Q: What does HSE give for Mg2PdAu8 (110) (C2/m) (slab thickness = 11.6 Å)?
A: The mean density of states in a window of roughly ±0.2 eV centred on EF is 0.246 states/eV per atom.

Task: estimate the MACE-MPA-0 (machine-learned potential) result for the point defect Cu_{Ni} in NbIrNiZn (I-4m2) (1/8 substitution).
Answer: substitution energy E_sub 0.57 eV

Q: What does DD-RSH-CAM give for NaAg2PS4 (I-42m)?
A: The theoretical widest DOS gap near the Fermi level EF is 3.386 eV and the theoretical energy gap between occupied and unoccupied states is 3.386 eV.

Q: What does GGA-PBEsol give for BaRuP (P4/nmm)?
A: The atomic volume is 26.2 Å3/atom.

Task: estimate the r²SCAN result for V3Al (010) (Cmmm) (slab thickness = 4.2 Å).
Answer: mean nearest-neighbour distance 2.430 Å, geometric slab thickness excluding atomic radii 2.289 Å and shortest nearest-neighbor distance 2.328 Å

Q: What does GGA-PBEsol give for Ir8Rh2Co (C2/m)?
A: The atomic volume is 13.6 Å3/atom.

Q: What does r2SCAN+D3(BJ) give for a neutral Zr vacancy in HfZrN2 (Pmmn) (32-atom cell, from the pure elements)?
A: The energy of formation is 4.15 eV.

Task: estimate the LDA result for chromium diphosphide (100) (C2/m) (slab thickness = 7.1 Å) (remark: doubtful: it includes the strain energy of another functional's geometry).
Answer: surface energy γ 1.83 J m⁻²

Task: estimate the HLE16 result for the point defect V_{Ag}[0] in AgRhF4 (C2/c) (supercell of 24 atoms).
Answer: total magnetic moment per cell 1 μB and maximum local spin moment 0.252 μB

Q: What does GGA-PBEsol give for TiV5Pd2 (P-4m2)?
A: The mean density of states in a window of roughly ±0.4 eV centred on EF is 1.197 states/eV per atom.

Q: What does BLYP give for ordered PdGe0.5Si0.5 (100) (P21) (slab thickness = 9.8 Å)?
A: The work function is 4.10 eV.

Q: What does HSE give for the point defect Cl_{As} in chalcopyrite magnesium silicon arsenide (I-42d) (dopant: Cl, 3.12%) (remark: doubtful: the cell's symmetry or starting geometry may have kept it from a lower structure)?
A: The average of the 4 shortest interatomic distances from the doping site is 2.705 Å and the ΔV_atom/V_atom is 0.950 %.

Q: What does r2SCAN+SOC give for Mg2PtPd3 (100) (Cmmm) (slab thickness = 6.0 Å) (remark: doubtful: it includes the strain energy of another functional's geometry)?
A: The surface energy γ is 1.62 J m⁻².

Task: estimate the r²SCAN result for CaPbO3 (Pnma).
Answer: theoretical Eg (direct) 1.220 eV

Task: estimate the GGA-PBEsol result for ordered Ga0.4Al0.6 (R-3m).
Answer: E_f 0.01 eV/atom

Q: What does HSE give for W substituting for Zr (next to 4 Hf, 4 Zn and 4 Zr) in HfZr4Zn3 (P4/mmm) (1 in 16)?
A: The substitution energy E_sub is 1.58 eV.

Task: estimate the GGA-PBEsol result for Zr3Ti3N (P1).
Answer: theoretical band gap 0.00 eV

Q: What does DD-r2SCANH give for Mg3CdSe4 (P-43m)?
A: The theoretical band gap is 3.75 eV.

Q: What does GGA-PBEsol give for cesium tetrabromogallate (100) (Pnma) (slab thickness = 12.2 Å)?
A: The CBM depth below vacuum is 3.36 eV.

Task: estimate the r²SCAN result for the point defect Al_{Zn} (next to 2 Ga and 1 Zn) in Hf2Zn3Ga (Pmm2) (1/18 substitution).
Answer: unit-cell edge length a 3.155 Å, lattice parameter b 4.272 Å, cell length c 7.373 Å, average of the 3 shortest interatomic distances from the doping site 2.498 Å and ΔV_atom/V_atom 0.208 %

Q: What does GGA-PBEsol give for Al5P2AsSb2 (11-20) (R3m) (slab thickness = 4.1 Å)?
A: The CBM depth below vacuum is 3.83 eV.

Q: What does HISS give for ZrMoSi (100) (Pnma) (slab thickness = 13.9 Å) (remark: doubtful: it includes the strain energy of another functional's geometry)?
A: The surface energy γ is 3.31 J m⁻².

Q: What does LDA give for the (0001) surface of PtCu3 (P63/mmc) (6.3 Å film) (remark: doubtful: it includes the strain energy of another functional's geometry)?
A: The surface energy γ is 1.85 J m⁻².

Q: What does mBEEF give for a neutral Ba interstitial in Ba2Sr6Au (Fm-3m) (36-atom cell)?
A: The mean density of states in a window of roughly ±0.4 eV centred on EF is 1.140 states/eV per atom.